DFT results

rearranged form of bare β-Si3N4(0001), one impact of a neutral 25 eV Br atom, incident along the normal, on a line that passes 1.78 Å from N 0.8 Å below the top and 0.46 Å from Si 1.9 Å below the top, slab at 0 K; r²SCAN molecular dynamics (remark: not checked against measurements; a longer run might end differently; one trajectory, not a mean); relaxed retained-Br depth below the host's top atom, negative above it -1.9 angstrom; count of broken slab bonds among the remaining atoms after relaxation 1; newly formed bond count in the slab among the atoms that remain, after relaxation 0.00